Computed values

When CuSbTe (P-3m1) is calculated with r²SCAN, the formation energy from the elements is -0.1 eV atom⁻¹. We ran r²SCAN on Hf9C4N6 (P-1) and found that its formation energy from the elements is -1.6 eV atom⁻¹.